Computed values

compound & system & method & remark & equilibrium charge state for E_F = E_VBM of a-Si3N4 [e] & stable charge state with the Fermi level at the conduction band minimum of a-Si3N4 [e] \\
\hline
O vacancy near the interface of SiO2 on Si3N4 (model 2) & 3.2 Å from interface 1 in a-SiO2, coordinated by 2 Si & DFT (r2SCAN) & one site in one model; shallow levels aren't counted & 0.00 & -1 \\